Calculated properties

## amorphous In-Ga-O with In:Ga = 1:2, Ga atom (bonded to 4 O; 2.73 Å from the defect) at interstitial H (charge -1; as a hydroxyl; nearest metals Ga at 2.4 Å, Ga at 2.6 Å, In at 2.6 Å, Ga at 2.7 Å and In at 3.0 Å)
DFT (r2SCAN) results
remark: such values missed their lab check; a learned potential made the glass; metals trap two of the electrons, and in HSE06 such forms are almost never as stable as charge +1
⁷¹Ga quadrupole coupling C_Q (eQV_zz/h): 12.0 MHz
η_Q: 0.61

## amorphous In-Ga-Zn-O (In:Ga:Zn = 2:3:1), Ga atom (with a share of the trapped electrons; neighbours O at 1.91, 1.92 and 2.09 Å; nearest metal In at 2.82 Å; 2.26 Å from the defect) at an O vacancy holding one H (charge -1; as H on metal; the missing O was bonded to 1 In, 1 Ga and 1 Zn; nearest metals In at 1.8 Å, Zn at 2.1 Å, Ga at 2.3 Å, In at 3.2 Å and In at 3.3 Å)
DFT (r2SCAN) results
remark: such values missed their lab check; a learned potential made the glass; it may ionize in a larger cell; metals trap two of the electrons, and in HSE06 such forms are almost never as stable as charge +1; includes a lasting rearrangement of the glass
⁷¹Ga quadrupole coupling C_Q (eQV_zz/h): -28.3 MHz
η_Q: 0.79

## amorphous Ga-Zn-O with Ga:Zn = 2:1, Ga atom (bonded to 4 O at 1.83 to 1.87 Å) (the 3rd highest in coupling of 3 such), pristine structure from quench run 4
DFT (r2SCAN) results
remark: such values missed their lab check; a learned potential made the glass
⁷¹Ga quadrupole coupling C_Q (eQV_zz/h): -10.7 MHz
η_Q: 0.52

## am-Ga2O3, Ga atom (bonded to 5 O; 3.21 Å from the defect) at an O vacancy holding one H (charge +1; as H on metal; the missing O was bonded to 3 Ga; nearest metals Ga at 1.8 Å, Ga at 2.1 Å, Ga at 2.4 Å, Ga at 3.2 Å and Ga at 3.5 Å)
HSE06 on r2SCAN geometries results
remark: such values missed their lab check; a learned potential made the glass
⁷¹Ga quadrupole coupling C_Q (eQV_zz/h): -15.8 MHz

## amorphous Ga-Zn oxide (Ga:Zn = 5:1), Ga atom (bonded to 4 O; 2.73 Å from the defect) at interstitial H (charge +1; as a hydroxyl; nearest metals Ga at 2.3 Å, Zn at 2.3 Å, Ga at 2.7 Å, Ga at 3.0 Å and Ga at 3.6 Å)
DFT (r2SCAN) results
remark: such values missed their lab check; a learned potential made the glass
⁷¹Ga quadrupole coupling C_Q (eQV_zz/h): 10.6 MHz
η_Q: 0.44

## amorphous In-Ga-Zn-O (In:Ga:Zn = 5:1:3), Ga atom (bonded to 4 O; 3.63 Å from the defect) at interstitial H (charge -1; as H on metal; nearest metals Zn at 1.7 Å, In at 1.9 Å, Zn at 2.5 Å, Ga at 2.9 Å and In at 3.2 Å)
DFT (r2SCAN) results
remark: such values missed their lab check; a learned potential made the glass; usually not the lowest form at this charge
⁷¹Ga quadrupole coupling C_Q (eQV_zz/h): 13.9 MHz
η_Q: 0.69

## amorphous In-Ga-O with In:Ga = 3:1, Ga atom (bonded to 4 O; 2.01 Å from the defect) at an O vacancy (charge +2; the missing O was bonded to 2 In and 2 Ga; nearest metals Ga at 2.0 Å, Ga at 2.1 Å, In at 2.6 Å, In at 2.7 Å and In at 3.6 Å)
HSE06 on r2SCAN geometries results
remark: such values missed their lab check; a learned potential made the glass; the sign means little, as η is near 1
⁷¹Ga quadrupole coupling C_Q (eQV_zz/h): -17.1 MHz

## amorphous Ga-Zn-O with Ga:Zn = 1:1, Ga atom (bonded to 4 O at 1.82 to 1.90 Å) (the higher in coupling of 2 such), pristine structure from quench run 7
DFT (r2SCAN) results
remark: such values missed their lab check; a learned potential made the glass
⁷¹Ga quadrupole coupling C_Q (eQV_zz/h): 23.3 MHz
η_Q: 0.36

## amorphous In-Ga-Zn-O (In:Ga:Zn = 4:1:1), Ga atom (bonded to 5 O at 1.91 to 2.09 Å), pristine structure from quench run 5
DFT (r2SCAN) results
remark: such values missed their lab check; a learned potential made the glass
⁷¹Ga quadrupole coupling C_Q (eQV_zz/h): -13.1 MHz
η_Q: 0.51

## amorphous In-Ga-O with In:Ga = 1:5, Ga atom (bonded to 4 O; 3.91 Å from the defect) at interstitial H (charge -1; as H on metal; nearest metals Ga at 1.5 Å, Ga at 2.3 Å, Ga at 2.9 Å, Ga at 3.3 Å and In at 3.4 Å)
HSE06 on r2SCAN geometries results
remark: such values missed their lab check; a learned potential made the glass; usually not the lowest form at this charge; the sign means little, as η is near 1
⁷¹Ga quadrupole coupling C_Q (eQV_zz/h): -18.1 MHz

## amorphous In-Ga-Zn oxide (In:Ga:Zn = 1:4:1), Ga atom (bonded to 5 O at 1.89 to 2.08 Å), defect-free, quenched sample 6
DFT (r2SCAN) results
remark: such values missed their lab check; a learned potential made the glass; the sign means little, as η is near 1
⁷¹Ga quadrupole coupling C_Q (eQV_zz/h): 10.1 MHz
η_Q: 0.97

## amorphous In-Ga-Zn oxide (In:Ga:Zn = 1:2:1), Ga atom (bonded to 5 O at 1.83 to 2.28 Å), defect-free, quenched sample 7
DFT (r2SCAN) results
remark: such values missed their lab check; a learned potential made the glass
⁷¹Ga quadrupole coupling C_Q (eQV_zz/h): 16.1 MHz
η_Q: 0.85